1. cubic diamond (C), (Be<sub>C</sub>–Mg<sub>C</sub>) defect complex, minimum-energy configuration at every charge state: HSE06 ε(0/-1) − E<sub>VBM</sub> at ΔV/V = -1.5% (hydrostatic) 2.326 eV, ε(0/-1) − E<sub>VBM</sub> at ΔV/V = +1.5% (hydrostatic) 2.299 eV, E<sub>v</sub>-referenced 0/-1 charge-state transition energy at -2% biaxial strain in the (001) plane, most favourable orientation 2.087 eV, E<sub>v</sub>-referenced 0/-1 charge-state transition energy at +2% biaxial strain in the (001) plane, most favourable orientation 1.945 eV, (0/-1) charge transition level above the VBM at -1% strain under uniaxial stress along [110], most favorable defect orientation 2.241 eV, (0/-1) charge transition level above the VBM at +1% strain under uniaxial stress along [110], most favorable defect orientation 2.173 eV
2. MgO in Fm-3m, Ga on Mg's site next to a vacancy of Mg, in its lowest form at each charge: HSE06 (remark: the supercell may bias an open shell's anisotropy; not checked against measurements) ε(+1/0) − E<sub>VBM</sub> at ΔV/V = -1.5% (hydrostatic) 0.398 eV, ε(+1/0) − E<sub>VBM</sub> at ΔV/V = +1.5% (hydrostatic) 0.426 eV, E<sub>v</sub>-referenced +1/0 charge-state transition energy at -2% biaxial strain in the (001) plane, most favourable orientation 0.321 eV, E<sub>v</sub>-referenced +1/0 charge-state transition energy at +2% biaxial strain in the (001) plane, most favourable orientation 0.404 eV, (+1/0) charge transition level above the VBM at -1% strain under uniaxial stress along [110], most favorable defect orientation 0.360 eV, (+1/0) charge transition level above the VBM at +1% strain under uniaxial stress along [110], most favorable defect orientation 0.379 eV
3. cubic Y<sub>2</sub>O<sub>3</sub>, (Ge<sub>Y</sub>–Ge<sub>Y</sub>) defect complex, minimum-energy configuration at every charge state: HSE06 (remark: its two charges lie on unlike sites or axes; not checked against measurements) ε(+2/0) − E<sub>VBM</sub> at ΔV/V = -1.5% (hydrostatic) 3.476 eV, ε(+2/0) − E<sub>VBM</sub> at ΔV/V = +1.5% (hydrostatic) 3.276 eV, E<sub>v</sub>-referenced +2/0 charge-state transition energy at -2% biaxial strain in the (001) plane, most favourable orientation 3.521 eV, E<sub>v</sub>-referenced +2/0 charge-state transition energy at +2% biaxial strain in the (001) plane, most favourable orientation 3.248 eV, (+2/0) charge transition level above the VBM at -1% strain under uniaxial stress along [110], most favorable defect orientation 3.401 eV, (+2/0) charge transition level above the VBM at +1% strain under uniaxial stress along [110], most favorable defect orientation 3.369 eV
4. cubic Sc<sub>2</sub>O<sub>3</sub> in Ia-3, (N<sub>O</sub>–v<sub>Sc</sub>) defect complex, minimum-energy configuration at every charge state: HSE06 (remark: its two charges lie on unlike sites or axes; not checked against measurements) ε(+4/+2) − E<sub>VBM</sub> at ΔV/V = -1.5% (hydrostatic) 1.021 eV, ε(+4/+2) − E<sub>VBM</sub> at ΔV/V = +1.5% (hydrostatic) 1.143 eV, (+4/+2) charge transition level above the VBM at -1% strain under uniaxial stress along [110], most favorable defect orientation 1.059 eV, (+4/+2) charge transition level above the VBM at +1% strain under uniaxial stress along [110], most favorable defect orientation 1.107 eV
5. wurtzite BeO in P6<sub>3</sub>mc, (B<sub>Be</sub>–Li<sub>Be</sub>) defect complex, minimum-energy configuration at every charge state: HSE06 (remark: the pair may not be bound; its two charges lie on unlike sites or axes; not checked against measurements) ε(0/-2) − E<sub>VBM</sub> at ΔV/V = -1.5% (hydrostatic) 8.078 eV, ε(0/-2) − E<sub>VBM</sub> at ΔV/V = +1.5% (hydrostatic) 7.874 eV, Fermi level above E<sub>V</sub> at which the stable charge state changes between 0 and -2, with -2% biaxial strain in the (001) plane 8.192 eV, Fermi level above E<sub>V</sub> at which the stable charge state changes between 0 and -2, with +2% biaxial strain in the (001) plane 7.631 eV, (0/-2) charge transition level above the VBM at -1% strain under uniaxial stress along [100], most favorable defect orientation 7.996 eV, (0/-2) charge transition level above the VBM at +1% strain under uniaxial stress along [100], most favorable defect orientation 7.897 eV